Relaxed structures from a DFT study of Ta at the Σ9 (114)[1-10] symmetric tilt grain boundary in fcc Ir

They can include metastable forms and reference structures, such as a clean host or a free molecule. Learned potentials proposed many of the starting structures, and made any amorphous part.

A periodic cell (Ir199Ta), relaxed in r2SCAN with the first 36 atoms held:
200
Lattice="10.8752 0 0 5.4376 11.5349 0 0 0 23.2829" pbc="T T T"
Ir 4.758 9.458 0.509
Ir 7.477 9.458 0.509
Ir 10.196 9.458 0.509
Ir 12.914 9.458 0.509
Ir 3.399 4.571 0.567
Ir 6.117 4.571 0.567
Ir 8.836 4.571 0.567
Ir 11.555 4.571 0.567
Ir 0.68 0.226 0.78
Ir 3.399 0.226 0.78
Ir 6.117 0.226 0.78
Ir 8.836 0.226 0.78
Ir 6.117 7.232 1.702
Ir 8.836 7.232 1.702
Ir 11.555 7.232 1.702
Ir 14.274 7.232 1.702
Ir 2.039 2.496 1.785
Ir 4.758 2.496 1.785
Ir 7.477 2.496 1.785
Ir 10.196 2.496 1.785
Ir 4.758 4.405 21.476
Ir 7.477 4.405 21.476
Ir 10.196 4.405 21.476
Ir 12.914 4.405 21.476
Ir 6.117 8.802 21.663
Ir 8.836 8.802 21.663
Ir 11.555 8.802 21.663
Ir 14.274 8.802 21.663
Ir 2.039 1.825 22.407
Ir 4.758 1.825 22.407
Ir 7.477 1.825 22.407
Ir 10.196 1.825 22.407
Ir 4.758 6.691 22.827
Ir 7.477 6.691 22.827
Ir 10.196 6.691 22.827
Ir 12.914 6.691 22.827
Ir 6.12 9.702 2.721
Ir 8.835 9.702 2.72
Ir 11.552 9.702 2.722
Ir 14.278 9.702 2.722
Ir 4.758 5.188 2.878
Ir 7.478 5.193 2.88
Ir 10.198 5.188 2.878
Ir 12.915 5.189 2.877
Ir 0.68 0.723 3.394
Ir 3.398 0.722 3.394
Ir 6.119 0.725 3.386
Ir 8.834 0.725 3.386
Ir 4.764 7.776 3.959
Ir 7.477 7.775 3.967
Ir 10.191 7.776 3.959
Ir 12.915 7.774 3.957
Ir 3.4 3.273 4.184
Ir 6.121 3.274 4.176
Ir 8.835 3.274 4.176
Ir 11.556 3.274 4.185
Ir 7.478 10.392 4.901
Ir 10.203 10.385 4.873
Ir 12.915 10.386 4.888
Ir 15.628 10.385 4.873
Ir 3.398 5.849 5.196
Ir 6.115 5.843 5.195
Ir 8.839 5.844 5.196
Ir 11.557 5.849 5.196
Ir 2.041 1.375 5.64
Ir 4.755 1.371 5.638
Ir 7.479 1.371 5.634
Ir 10.203 1.371 5.638
Ir 6.123 8.464 6.217
Ir 8.833 8.464 6.217
Ir 11.553 8.456 6.204
Ir 14.278 8.456 6.204
Ir 4.766 3.914 6.447
Ir 10.188 3.914 6.448
Ir 2.039 3.899 6.461
Ir 7.477 3.898 6.457
Ir 11.55 10.984 7.134
Ir 14.282 10.984 7.134
Ir 6.133 10.987 7.178
Ir 8.824 10.987 7.178
Ir 4.768 6.541 7.479
Ir 7.478 6.516 7.469
Ir 10.188 6.541 7.479
Ir 12.916 6.534 7.478
Ir 3.396 1.972 7.913
Ir 6.114 1.96 7.913
Ir 8.841 1.96 7.913
Ir 11.559 1.971 7.914
Ir 4.76 9.055 8.515
Ir 7.478 9.081 8.539
Ir 10.195 9.054 8.515
Ir 12.915 9.06 8.514
Ir 3.406 4.6 8.62
Ir 6.117 4.586 8.628
Ir 8.837 4.585 8.628
Ir 11.548 4.6 8.62
Ir 4.742 0.072 9.451
Ir 7.48 0.102 9.463
Ir 10.217 0.072 9.451
Ta 2.042 0.177 9.671
Ir 3.399 7.131 9.816
Ir 6.116 7.107 9.806
Ir 8.84 7.107 9.806
Ir 11.557 7.131 9.815
Ir 7.477 2.748 10.021
Ir 2.039 2.831 10.03
Ir 4.758 2.755 10.027
Ir 10.197 2.756 10.028
Ir 6.086 9.63 10.797
Ir 8.872 9.63 10.796
Ir 11.57 9.683 10.773
Ir 14.263 9.682 10.773
Ir 3.405 4.882 11.182
Ir 6.118 4.86 11.185
Ir 8.837 4.86 11.185
Ir 11.55 4.882 11.182
Ir 3.386 1.932 12.093
Ir 11.568 1.933 12.093
Ir 6.115 2.045 12.136
Ir 8.838 2.045 12.135
Ir 4.762 6.98 12.207
Ir 7.477 7.031 12.168
Ir 10.193 6.98 12.208
Ir 12.915 6.997 12.197
Ir 7.479 11.184 12.437
Ir 10.216 11.252 12.44
Ir 12.917 11.282 12.423
Ir 15.618 11.252 12.441
Ir 2.04 4.288 13.318
Ir 4.758 4.287 13.327
Ir 7.478 4.284 13.331
Ir 10.198 4.286 13.327
Ir 6.116 9.025 13.487
Ir 8.84 9.024 13.487
Ir 11.557 9.032 13.456
Ir 14.274 9.032 13.457
Ir 2.039 1.824 14.333
Ir 4.75 1.827 14.341
Ir 10.203 1.827 14.341
Ir 7.476 1.826 14.351
Ir 3.397 6.331 14.511
Ir 6.12 6.333 14.51
Ir 8.836 6.332 14.51
Ir 11.558 6.331 14.511
Ir 10.197 10.812 15.043
Ir 12.915 10.815 15.038
Ir 15.634 10.812 15.044
Ir 7.478 10.815 15.09
Ir 3.397 3.753 15.585
Ir 6.117 3.753 15.59
Ir 8.836 3.753 15.59
Ir 11.556 3.753 15.585
Ir 4.755 8.249 15.825
Ir 7.477 8.242 15.828
Ir 10.199 8.249 15.825
Ir 12.915 8.253 15.824
Ir 0.683 1.152 16.522
Ir 3.396 1.152 16.522
Ir 6.114 1.155 16.524
Ir 8.839 1.155 16.525
Ir 4.757 5.682 16.834
Ir 7.477 5.682 16.835
Ir 10.197 5.682 16.834
Ir 12.915 5.681 16.834
Ir 6.113 10.158 17.279
Ir 8.841 10.159 17.279
Ir 11.557 10.16 17.269
Ir 14.273 10.16 17.269
Ir 2.039 3.09 17.847
Ir 4.759 3.09 17.848
Ir 7.477 3.091 17.849
Ir 10.195 3.09 17.848
Ir 6.116 7.626 18.103
Ir 8.837 7.626 18.103
Ir 11.556 7.627 18.102
Ir 14.272 7.628 18.102
Ir 2.039 0.561 18.779
Ir 4.758 0.56 18.778
Ir 7.477 0.558 18.773
Ir 10.195 0.56 18.777
Ir 3.399 5.013 19.123
Ir 6.117 5.013 19.125
Ir 8.836 5.013 19.126
Ir 11.554 5.013 19.123
Ir 4.758 9.574 19.545
Ir 7.477 9.574 19.547
Ir 10.197 9.574 19.544
Ir 12.915 9.574 19.546
Ir 3.398 2.488 20.158
Ir 6.116 2.488 20.157
Ir 8.835 2.488 20.157
Ir 11.554 2.488 20.158
Ir 4.756 6.949 20.28
Ir 7.476 6.949 20.28
Ir 10.196 6.949 20.281
Ir 12.914 6.949 20.282
Ir 6.117 11.437 21.082
Ir 8.836 11.437 21.081
Ir 11.555 11.436 21.081
Ir 14.274 11.436 21.081

A periodic cell (Ir199Ta), relaxed in r2SCAN with the first 36 atoms held:
200
Lattice="10.8752 0 0 5.4376 11.5349 0 0 0 23.2829" pbc="T T T"
Ir 4.758 9.458 0.509
Ir 7.477 9.458 0.509
Ir 10.196 9.458 0.509
Ir 12.914 9.458 0.509
Ir 3.399 4.571 0.567
Ir 6.117 4.571 0.567
Ir 8.836 4.571 0.567
Ir 11.555 4.571 0.567
Ir 0.68 0.226 0.78
Ir 3.399 0.226 0.78
Ir 6.117 0.226 0.78
Ir 8.836 0.226 0.78
Ir 6.117 7.232 1.702
Ir 8.836 7.232 1.702
Ir 11.555 7.232 1.702
Ir 14.274 7.232 1.702
Ir 2.039 2.496 1.785
Ir 4.758 2.496 1.785
Ir 7.477 2.496 1.785
Ir 10.196 2.496 1.785
Ir 4.758 4.405 21.476
Ir 7.477 4.405 21.476
Ir 10.196 4.405 21.476
Ir 12.914 4.405 21.476
Ir 6.117 8.802 21.663
Ir 8.836 8.802 21.663
Ir 11.555 8.802 21.663
Ir 14.274 8.802 21.663
Ir 2.039 1.825 22.407
Ir 4.758 1.825 22.407
Ir 7.477 1.825 22.407
Ir 10.196 1.825 22.407
Ir 4.758 6.691 22.827
Ir 7.477 6.691 22.827
Ir 10.196 6.691 22.827
Ir 12.914 6.691 22.827
Ir 6.118 9.695 2.722
Ir 8.838 9.693 2.723
Ir 11.556 9.692 2.724
Ir 14.273 9.694 2.723
Ir 4.759 5.179 2.874
Ir 7.477 5.179 2.875
Ir 10.196 5.182 2.878
Ir 12.915 5.182 2.878
Ir 0.679 0.714 3.385
Ir 3.399 0.71 3.388
Ir 6.117 0.714 3.389
Ir 8.835 0.71 3.388
Ir 4.757 7.766 3.959
Ir 7.479 7.765 3.959
Ir 10.197 7.76 3.958
Ir 12.914 7.76 3.957
Ir 3.402 3.262 4.175
Ir 6.119 3.266 4.184
Ir 8.836 3.262 4.175
Ir 11.556 3.266 4.179
Ir 7.478 10.377 4.893
Ir 10.198 10.373 4.898
Ir 12.914 10.373 4.898
Ir 15.634 10.377 4.893
Ir 3.4 5.828 5.191
Ir 6.118 5.83 5.194
Ir 8.836 5.828 5.191
Ir 11.556 5.828 5.204
Ir 2.039 1.359 5.622
Ir 4.761 1.359 5.63
Ir 7.478 1.359 5.631
Ir 10.199 1.359 5.622
Ir 6.119 8.432 6.201
Ir 8.828 8.429 6.188
Ir 11.556 8.436 6.21
Ir 14.285 8.429 6.188
Ir 2.047 3.882 6.453
Ir 4.76 3.886 6.461
Ir 7.475 3.886 6.461
Ir 10.188 3.882 6.453
Ir 6.119 10.967 7.151
Ir 8.842 10.966 7.157
Ir 11.557 10.953 7.166
Ir 14.271 10.967 7.157
Ir 4.758 6.511 7.477
Ir 7.479 6.511 7.477
Ir 10.201 6.507 7.48
Ir 12.911 6.508 7.48
Ir 6.118 1.928 7.93
Ir 11.555 1.941 7.91
Ir 3.389 1.967 7.895
Ir 8.847 1.967 7.894
Ir 4.756 9.039 8.509
Ir 7.48 9.039 8.509
Ir 10.202 9.042 8.53
Ir 12.91 9.042 8.529
Ir 11.555 4.528 8.619
Ir 3.4 4.572 8.638
Ir 6.117 4.562 8.637
Ir 8.835 4.572 8.638
Ir 2.05 0.075 9.459
Ir 4.78 0.07 9.474
Ir 7.46 0.071 9.476
Ir 10.19 0.074 9.459
Ir 3.401 7.105 9.789
Ir 6.118 7.111 9.8
Ir 8.836 7.105 9.789
Ir 11.556 7.073 9.779
Ir 2.04 2.73 10.027
Ir 4.758 2.734 10.032
Ir 7.478 2.734 10.032
Ir 10.196 2.73 10.027
Ir 6.12 9.656 10.784
Ir 8.811 9.667 10.772
Ir 14.304 9.666 10.772
Ta 11.558 9.507 10.887
Ir 3.395 4.875 11.193
Ir 6.118 4.871 11.19
Ir 8.841 4.875 11.192
Ir 11.556 4.863 11.192
Ir 10.202 7.096 12.142
Ir 12.909 7.096 12.141
Ir 6.118 2.024 12.151
Ir 3.4 2.077 12.154
Ir 8.835 2.078 12.155
Ir 11.555 2.073 12.155
Ir 4.758 7.02 12.181
Ir 7.478 7.02 12.181
Ir 7.474 11.306 12.397
Ir 10.179 11.276 12.404
Ir 12.935 11.276 12.404
Ir 15.641 11.307 12.396
Ir 2.038 4.293 13.339
Ir 4.758 4.305 13.338
Ir 7.48 4.306 13.338
Ir 10.199 4.293 13.338
Ir 6.118 9.061 13.466
Ir 8.834 9.065 13.473
Ir 11.556 9.085 13.523
Ir 14.277 9.063 13.474
Ir 2.04 1.841 14.366
Ir 10.194 1.841 14.366
Ir 4.76 1.851 14.37
Ir 7.474 1.851 14.37
Ir 3.393 6.363 14.493
Ir 6.118 6.361 14.501
Ir 8.843 6.362 14.493
Ir 11.556 6.361 14.487
Ir 7.479 10.839 15.034
Ir 15.633 10.839 15.033
Ir 10.195 10.841 15.05
Ir 12.916 10.842 15.05
Ir 3.397 3.774 15.598
Ir 6.117 3.784 15.601
Ir 8.837 3.774 15.598
Ir 11.555 3.775 15.598
Ir 4.758 8.273 15.819
Ir 7.477 8.273 15.819
Ir 10.188 8.263 15.836
Ir 12.922 8.263 15.836
Ir 0.68 1.168 16.54
Ir 3.398 1.168 16.538
Ir 6.118 1.163 16.538
Ir 8.838 1.168 16.538
Ir 4.758 5.701 16.832
Ir 7.478 5.702 16.832
Ir 10.197 5.704 16.83
Ir 12.914 5.704 16.83
Ir 6.118 10.174 17.267
Ir 8.835 10.172 17.272
Ir 11.556 10.172 17.277
Ir 14.276 10.172 17.272
Ir 2.038 3.103 17.856
Ir 4.758 3.101 17.855
Ir 7.478 3.101 17.855
Ir 10.197 3.103 17.855
Ir 6.117 7.643 18.1
Ir 8.833 7.641 18.105
Ir 11.555 7.643 18.105
Ir 14.277 7.641 18.105
Ir 2.039 0.568 18.782
Ir 4.757 0.569 18.784
Ir 7.478 0.569 18.784
Ir 10.196 0.567 18.782
Ir 3.398 5.024 19.124
Ir 6.117 5.024 19.12
Ir 8.837 5.024 19.124
Ir 11.555 5.023 19.124
Ir 4.759 9.582 19.545
Ir 7.476 9.582 19.545
Ir 10.195 9.582 19.547
Ir 12.915 9.582 19.547
Ir 3.398 2.494 20.161
Ir 6.117 2.495 20.161
Ir 8.836 2.494 20.161
Ir 11.555 2.494 20.161
Ir 4.759 6.956 20.28
Ir 7.475 6.956 20.28
Ir 10.195 6.956 20.281
Ir 12.914 6.956 20.28
Ir 6.117 11.438 21.086
Ir 8.836 11.438 21.085
Ir 11.555 11.438 21.084
Ir 14.274 11.438 21.085

A periodic cell (Ir199Ta), relaxed in r2SCAN with the first 36 atoms held:
200
Lattice="10.8752 0 0 5.4376 11.5349 0 0 0 23.2829" pbc="T T T"
Ir 4.758 9.458 0.509
Ir 7.477 9.458 0.509
Ir 10.196 9.458 0.509
Ir 12.914 9.458 0.509
Ir 3.399 4.571 0.567
Ir 6.117 4.571 0.567
Ir 8.836 4.571 0.567
Ir 11.555 4.571 0.567
Ir 0.68 0.226 0.78
Ir 3.399 0.226 0.78
Ir 6.117 0.226 0.78
Ir 8.836 0.226 0.78
Ir 6.117 7.232 1.702
Ir 8.836 7.232 1.702
Ir 11.555 7.232 1.702
Ir 14.274 7.232 1.702
Ir 2.039 2.496 1.785
Ir 4.758 2.496 1.785
Ir 7.477 2.496 1.785
Ir 10.196 2.496 1.785
Ir 4.758 4.405 21.476
Ir 7.477 4.405 21.476
Ir 10.196 4.405 21.476
Ir 12.914 4.405 21.476
Ir 6.117 8.802 21.663
Ir 8.836 8.802 21.663
Ir 11.555 8.802 21.663
Ir 14.274 8.802 21.663
Ir 2.039 1.825 22.407
Ir 4.758 1.825 22.407
Ir 7.477 1.825 22.407
Ir 10.196 1.825 22.407
Ir 4.758 6.691 22.827
Ir 7.477 6.691 22.827
Ir 10.196 6.691 22.827
Ir 12.914 6.691 22.827
Ir 6.118 9.69 2.722
Ir 8.837 9.69 2.722
Ir 11.556 9.689 2.723
Ir 14.275 9.69 2.723
Ir 4.76 5.182 2.878
Ir 7.478 5.184 2.88
Ir 10.195 5.183 2.878
Ir 12.915 5.184 2.88
Ir 0.679 0.713 3.385
Ir 3.399 0.713 3.385
Ir 6.117 0.713 3.385
Ir 8.835 0.713 3.384
Ir 4.76 7.76 3.959
Ir 7.477 7.761 3.963
Ir 10.195 7.76 3.959
Ir 12.915 7.759 3.959
Ir 3.4 3.265 4.18
Ir 6.119 3.265 4.181
Ir 8.838 3.265 4.181
Ir 11.556 3.265 4.179
Ir 7.478 10.375 4.888
Ir 10.196 10.373 4.888
Ir 12.915 10.374 4.887
Ir 15.635 10.374 4.888
Ir 3.399 5.831 5.199
Ir 6.118 5.83 5.2
Ir 8.837 5.829 5.2
Ir 11.556 5.831 5.199
Ir 2.041 1.362 5.623
Ir 4.76 1.36 5.623
Ir 7.479 1.361 5.622
Ir 10.198 1.36 5.623
Ir 6.118 8.436 6.206
Ir 8.838 8.436 6.206
Ir 11.558 8.435 6.206
Ir 14.273 8.435 6.206
Ir 2.039 3.883 6.459
Ir 4.758 3.884 6.459
Ir 7.477 3.884 6.462
Ir 10.195 3.884 6.459
Ir 6.12 10.965 7.142
Ir 8.837 10.966 7.141
Ir 11.551 10.957 7.14
Ir 14.281 10.957 7.14
Ir 4.758 6.506 7.48
Ir 7.478 6.51 7.484
Ir 10.198 6.506 7.48
Ir 12.915 6.512 7.484
Ir 3.399 1.942 7.907
Ir 6.12 1.938 7.912
Ir 8.835 1.938 7.912
Ir 11.556 1.942 7.907
Ir 4.766 9.032 8.496
Ir 7.478 9.037 8.514
Ir 10.189 9.032 8.496
Ir 12.915 9.043 8.525
Ir 3.399 4.565 8.634
Ir 6.118 4.567 8.638
Ir 8.836 4.567 8.638
Ir 11.555 4.565 8.634
Ir 7.479 0.075 9.429
Ir 2.042 0.076 9.46
Ir 4.76 0.077 9.456
Ir 10.199 0.078 9.456
Ir 3.394 7.101 9.804
Ir 6.118 7.113 9.809
Ir 8.837 7.112 9.809
Ir 11.561 7.1 9.803
Ir 2.04 2.727 10.023
Ir 4.758 2.731 10.022
Ir 7.477 2.723 10.027
Ir 10.198 2.731 10.021
Ir 6.12 9.675 10.774
Ir 8.838 9.674 10.775
Ir 11.542 9.653 10.782
Ir 14.292 9.653 10.783
Ir 3.401 4.856 11.19
Ir 6.12 4.858 11.19
Ir 8.835 4.858 11.19
Ir 11.554 4.856 11.19
Ir 3.401 2.106 12.16
Ir 6.107 2.109 12.159
Ir 8.847 2.111 12.159
Ir 11.553 2.106 12.16
Ir 4.755 7.011 12.18
Ir 7.478 6.998 12.189
Ir 10.2 7.012 12.179
Ir 12.915 7.015 12.186
Ir 7.479 11.323 12.401
Ir 10.201 11.328 12.368
Ta 12.916 11.303 12.414
Ir 15.631 11.329 12.368
Ir 2.04 4.313 13.345
Ir 7.478 4.307 13.344
Ir 4.754 4.337 13.354
Ir 10.202 4.338 13.355
Ir 11.536 9.047 13.458
Ir 14.295 9.046 13.458
Ir 6.121 9.057 13.455
Ir 8.835 9.056 13.456
Ir 2.039 1.846 14.361
Ir 4.76 1.854 14.365
Ir 7.477 1.856 14.383
Ir 10.193 1.853 14.364
Ir 3.396 6.362 14.519
Ir 6.118 6.37 14.515
Ir 8.836 6.371 14.515
Ir 11.559 6.362 14.518
Ir 7.478 10.833 15.021
Ir 10.204 10.839 15.021
Ir 15.626 10.839 15.021
Ir 12.916 10.851 15.043
Ir 3.398 3.775 15.603
Ir 6.112 3.791 15.603
Ir 8.842 3.79 15.603
Ir 11.555 3.775 15.603
Ir 4.755 8.282 15.829
Ir 7.477 8.279 15.824
Ir 10.2 8.282 15.829
Ir 12.915 8.285 15.817
Ir 0.68 1.166 16.535
Ir 3.399 1.166 16.535
Ir 6.119 1.163 16.534
Ir 8.835 1.163 16.533
Ir 4.757 5.706 16.843
Ir 7.477 5.709 16.84
Ir 10.198 5.706 16.843
Ir 12.915 5.701 16.845
Ir 6.119 10.178 17.264
Ir 8.836 10.178 17.264
Ir 11.544 10.173 17.285
Ir 14.286 10.174 17.285
Ir 2.039 3.1 17.854
Ir 4.758 3.101 17.855
Ir 7.477 3.101 17.854
Ir 10.197 3.101 17.855
Ir 6.118 7.648 18.105
Ir 8.835 7.648 18.105
Ir 11.556 7.646 18.101
Ir 14.272 7.647 18.101
Ir 2.039 0.571 18.781
Ir 4.757 0.569 18.781
Ir 7.477 0.569 18.783
Ir 10.196 0.569 18.781
Ir 3.398 5.021 19.13
Ir 6.118 5.022 19.127
Ir 8.837 5.022 19.127
Ir 11.556 5.021 19.13
Ir 4.761 9.582 19.547
Ir 7.477 9.584 19.544
Ir 10.193 9.582 19.548
Ir 12.915 9.584 19.547
Ir 3.398 2.493 20.162
Ir 6.116 2.494 20.161
Ir 8.836 2.494 20.16
Ir 11.554 2.493 20.162
Ir 4.757 6.956 20.279
Ir 7.476 6.955 20.28
Ir 10.196 6.957 20.279
Ir 12.914 6.957 20.279
Ir 6.119 11.44 21.087
Ir 8.835 11.439 21.087
Ir 11.554 11.439 21.083
Ir 14.274 11.439 21.084

A periodic cell (Ir199Ta), relaxed in r2SCAN with the first 36 atoms held:
200
Lattice="10.8752 0 0 5.4376 11.5349 0 0 0 23.2829" pbc="T T T"
Ir 4.758 9.458 0.509
Ir 7.477 9.458 0.509
Ir 10.196 9.458 0.509
Ir 12.914 9.458 0.509
Ir 3.399 4.571 0.567
Ir 6.117 4.571 0.567
Ir 8.836 4.571 0.567
Ir 11.555 4.571 0.567
Ir 0.68 0.226 0.78
Ir 3.399 0.226 0.78
Ir 6.117 0.226 0.78
Ir 8.836 0.226 0.78
Ir 6.117 7.232 1.702
Ir 8.836 7.232 1.702
Ir 11.555 7.232 1.702
Ir 14.274 7.232 1.702
Ir 2.039 2.496 1.785
Ir 4.758 2.496 1.785
Ir 7.477 2.496 1.785
Ir 10.196 2.496 1.785
Ir 4.758 4.405 21.476
Ir 7.477 4.405 21.476
Ir 10.196 4.405 21.476
Ir 12.914 4.405 21.476
Ir 6.117 8.802 21.663
Ir 8.836 8.802 21.663
Ir 11.555 8.802 21.663
Ir 14.274 8.802 21.663
Ir 2.039 1.825 22.407
Ir 4.758 1.825 22.407
Ir 7.477 1.825 22.407
Ir 10.196 1.825 22.407
Ir 4.758 6.691 22.827
Ir 7.477 6.691 22.827
Ir 10.196 6.691 22.827
Ir 12.914 6.691 22.827
Ir 6.118 9.691 2.722
Ir 8.838 9.691 2.722
Ir 11.556 9.69 2.723
Ir 14.275 9.69 2.722
Ir 4.76 5.182 2.877
Ir 7.478 5.188 2.884
Ir 10.196 5.182 2.876
Ir 12.915 5.183 2.878
Ir 0.678 0.714 3.383
Ir 3.397 0.714 3.383
Ir 6.116 0.712 3.383
Ir 8.835 0.712 3.383
Ir 4.758 7.763 3.96
Ir 7.478 7.764 3.96
Ir 10.196 7.763 3.959
Ir 12.915 7.761 3.96
Ir 3.4 3.265 4.18
Ir 6.12 3.264 4.178
Ir 8.837 3.264 4.178
Ir 11.556 3.266 4.181
Ir 7.478 10.377 4.887
Ir 10.196 10.373 4.889
Ir 12.916 10.375 4.889
Ir 15.635 10.374 4.889
Ir 3.398 5.828 5.194
Ir 6.118 5.831 5.195
Ir 8.836 5.831 5.195
Ir 11.556 5.829 5.194
Ir 2.041 1.364 5.618
Ir 4.761 1.362 5.618
Ir 7.478 1.362 5.621
Ir 10.196 1.362 5.618
Ir 6.119 8.443 6.21
Ir 8.837 8.442 6.21
Ir 11.556 8.436 6.209
Ir 14.276 8.436 6.209
Ir 2.039 3.885 6.465
Ir 4.758 3.884 6.461
Ir 7.477 3.886 6.461
Ir 10.195 3.884 6.461
Ir 6.12 10.965 7.14
Ir 8.837 10.964 7.14
Ir 11.556 10.959 7.142
Ir 14.276 10.959 7.142
Ir 4.774 6.495 7.447
Ir 10.182 6.494 7.448
Ir 7.478 6.511 7.479
Ir 12.916 6.51 7.481
Ir 3.398 1.945 7.902
Ir 6.119 1.937 7.902
Ir 8.835 1.937 7.902
Ir 11.555 1.945 7.902
Ir 4.761 9.038 8.518
Ir 7.477 9.037 8.52
Ir 10.194 9.038 8.518
Ir 12.915 9.038 8.515
Ir 3.405 4.579 8.642
Ir 6.117 4.571 8.64
Ir 8.837 4.572 8.64
Ir 11.55 4.579 8.642
Ir 4.757 0.084 9.438
Ir 10.202 0.084 9.438
Ir 2.042 0.082 9.456
Ir 7.48 0.068 9.461
Ir 3.394 7.116 9.793
Ir 6.115 7.114 9.811
Ir 8.84 7.113 9.81
Ir 11.562 7.117 9.795
Ir 2.039 2.73 10.016
Ir 4.769 2.712 10.01
Ir 7.477 2.721 10.018
Ir 10.185 2.713 10.01
Ir 6.12 9.685 10.777
Ir 8.839 9.685 10.778
Ir 11.564 9.657 10.795
Ir 14.269 9.656 10.796
Ir 3.396 4.847 11.191
Ir 11.559 4.848 11.191
Ir 6.117 4.852 11.187
Ir 8.838 4.853 11.187
Ir 3.399 2.125 12.157
Ir 6.116 2.107 12.155
Ir 8.838 2.105 12.155
Ir 11.554 2.126 12.158
Ir 4.768 6.979 12.193
Ir 7.477 7.004 12.186
Ir 10.186 6.986 12.188
Ta 12.915 7.072 12.157
Ir 7.479 11.327 12.401
Ir 10.195 11.317 12.41
Ir 12.916 11.319 12.41
Ir 15.638 11.316 12.409
Ir 2.04 4.326 13.343
Ir 4.753 4.316 13.346
Ir 7.478 4.316 13.346
Ir 10.203 4.316 13.345
Ir 6.115 9.052 13.453
Ir 8.839 9.052 13.454
Ir 11.555 9.07 13.456
Ir 14.275 9.07 13.456
Ir 2.039 1.818 14.359
Ir 4.756 1.846 14.362
Ir 7.476 1.844 14.363
Ir 10.197 1.846 14.362
Ir 3.394 6.369 14.504
Ir 6.117 6.362 14.516
Ir 8.838 6.363 14.515
Ir 11.561 6.369 14.503
Ir 7.478 10.829 15.033
Ir 12.915 10.834 15.037
Ir 10.182 10.851 15.054
Ir 15.649 10.852 15.054
Ir 3.396 3.777 15.6
Ir 6.115 3.775 15.601
Ir 8.838 3.776 15.601
Ir 11.557 3.777 15.599
Ir 4.757 8.277 15.819
Ir 7.477 8.278 15.816
Ir 10.197 8.276 15.82
Ir 12.915 8.273 15.828
Ir 0.678 1.165 16.54
Ir 3.4 1.165 16.54
Ir 6.118 1.167 16.538
Ir 8.836 1.167 16.539
Ir 7.477 5.697 16.845
Ir 12.915 5.701 16.836
Ir 4.771 5.69 16.867
Ir 10.184 5.691 16.867
Ir 6.121 10.173 17.273
Ir 8.834 10.173 17.274
Ir 11.554 10.174 17.267
Ir 14.275 10.175 17.267
Ir 2.04 3.101 17.847
Ir 4.757 3.099 17.857
Ir 7.477 3.099 17.856
Ir 10.197 3.099 17.857
Ir 6.119 7.647 18.099
Ir 8.834 7.647 18.099
Ir 11.555 7.644 18.097
Ir 14.273 7.644 18.097
Ir 2.04 0.569 18.784
Ir 4.759 0.567 18.786
Ir 7.477 0.568 18.783
Ir 10.195 0.567 18.786
Ir 3.399 5.019 19.135
Ir 6.116 5.019 19.133
Ir 8.838 5.018 19.134
Ir 11.555 5.019 19.136
Ir 4.759 9.58 19.546
Ir 7.477 9.583 19.549
Ir 10.195 9.58 19.546
Ir 12.914 9.581 19.545
Ir 3.397 2.493 20.162
Ir 6.117 2.491 20.163
Ir 8.835 2.491 20.163
Ir 11.556 2.493 20.162
Ir 4.758 6.96 20.278
Ir 7.476 6.958 20.279
Ir 10.194 6.96 20.279
Ir 12.914 6.958 20.277
Ir 6.117 11.438 21.085
Ir 8.836 11.438 21.085
Ir 11.555 11.438 21.083
Ir 14.273 11.438 21.083
